DFT results

formula; symmetry; functional; energy of mixing from LiNb3O8 and LiTa3O8 in the Cm structure [meV/atom]
LiTa2NbO8; Cm; SCAN+rVV10; 6.603
LiTaNb2O8; Cm; SCAN+rVV10; 6.896